First-principles data

- near-interfacial B_Si defect with H incorporated in Si3N4-on-Si(001), 9.3 Å on the silicon side of interface no. 1: DFT (r2SCAN) (remark: one site in one model; not checked against measurements) E(products) − E(reactants) for passivation by atom exchange with molecular H2, with ε_F at silicon midgap 0.43 eV
- the gas-phase abstraction Si(CH3)4 + CH3 → Si(CH2)(CH3)3 + CH4: transition-state theory with Eckart tunneling on ωB97M-V//ωB97X-D3(BJ) log₁₀[k_∞(100 °C)/(cm³ molec⁻¹ s⁻¹)] -18.2, log₁₀[k_∞(200 °C)/(cm³ molec⁻¹ s⁻¹)] -17.1, log₁₀[k_∞(300 °C)/(cm³ molec⁻¹ s⁻¹)] -16.2, log₁₀[k_∞(400 °C)/(cm³ molec⁻¹ s⁻¹)] -15.6
- bare cubic TaN(100), distorted, C atom (bonded to 2 O, and to N and 2 Ta of the surface) of intact adsorbed CO2, coverage 0.65 per nm²: RPBE ΔSCF on r2SCAN+rVV10 geometries (remark: not checked against measurements; the thin slab distorts; the surface is metastable, as it has a lower form; the slab is probably too thin, so it may be 0.4 eV off; a bond of the surface opens) shift in C 1s core ionisation energy (binding energy plus adsorbate-free surface work function) relative to carbon attached to 2 O in CO2 gas -7.05 eV
- rutile TiO2, Mo substituting for Ti (Mo_Ti), net magnetization 2 μB (q = 0), 3 μB (q = -1), metastable geometry for q = 0: DD-r2SCAN (remark: the carrier changes its orbital on the way; depends on the cell's size; the host also self-traps holes; such barriers missed their lab check, and real ones can be far lower) activation barrier for capture of a hole at charge -1, Marcus model 1.55 eV
- bare RuAl (110) substrate, F atom (bonded to Al and Ru of the surface; one of 3 alike) of reacted hexafluorobutadiene (split into 3 × F (on Al and Ru) and C4F3 (on Al and Ru)), surface concentration Γ = 1.00 nm⁻²: RPBE ΔSCF on r2SCAN+rVV10 geometries (remark: not checked against measurements; other products may be lower) ΔE_B(F 1s) + Φ(adsorbate-free surface), relative to the average over 6 F bonded to C in gaseous C4F6 -5.49 eV
- amorphous Ta40W35Si25 with one W atom replaced by La, avg. over sites: DFT (r2SCAN) (remark: not checked against measurements; a learned potential made the glass; only 2 sites gave a value) substitutional energy with respect to bulk lanthanum and bulk tungsten 2.87 eV
- metathesis reaction WH(O)F3 + BH3 → WH2(O)F2 + BH2F in the gas phase: CCSD(T)//ωB97X-D3(BJ) (remark: not checked against measurements) enthalpy of reaction at 298 K -35.6 kJ mol⁻¹
- clean (11-20) surface of the 4H polytype of SiC, C atom (in CH3; bonded to 3 H, and to Si of the surface) of reacted SiMe3Cl (split into C2H6ClSi (on C and Si) and CH3 (on Si)), surface concentration Γ = 0.93 nm⁻²: HSE06 ΔSCF on r2SCAN+rVV10 geometries (remark: not checked against measurements; other products may be lower) C 1s core-level shift with respect to C bound to 3 H and Si in gaseous trimethylchlorosilane -1.38 eV
- gaseous AlH(NHtBu), name: (tert-butylamido)hydridoaluminium: binary-encounter-Bethe (BEB) theory on G0W0 levels//ωB97X-D3(BJ) (remark: this method missed its lab check) peak electron-impact TICS 18.2 Å²
- the gas-phase ion-pair formation e⁻ + WO2(NEt2)2 → WO(NEt2)2⁺ + O⁻ + e⁻: r2SCAN-D4//ωB97X-D3(BJ) (remark: not checked against measurements) thermodynamic threshold (T = 0 K) 11.86 eV
- bare (10-10) β-Si3N4, surface N atom (bonded to H and 2 Si; donating an H bond to N; level with the adsorbate-free surface's top heavy atom) beside reacted acetic acid (split into C2H3O2 (on Si) and H (on N)), surface concentration Γ = 0.76 nm⁻²: r2SCAN on r2SCAN+rVV10 geometries (remark: other products may be lower) ground-state q_Bader(N) -2.01 e, Bader atomic charge q(N) in the core-hole final state, hole charge counted -1.57 e
- gas-phase abstraction Ru(MeCp)2 + NH2 → Ru(cyclo[C(CH2)CHCHCHCH])(MeCp) + NH3: ωB97X-D3(BJ) length of the reacting C–H bond in the first reactant 1.10 Å, Mayer bond order of the first reactant's reacting carbon–hydrogen bond 0.96, Ru partial charge in the first reactant (Hirshfeld scheme) 0.30 e, Hirshfeld atomic charge of the carbon at the reaction centre in the first reactant -0.11 e